DFT results

At the r2SCAN level, Zn at the (213̄1) TB in hcp Ru (most favorable segregation site, 1 solute per 0.93 nm²) shows a nearest Ru neighbor distance of the Zn solute of 2.60 Å, a q_Bader of the Zn solute of 0.29 e and a Zn solute Voronoi volume of 15.2 Å3.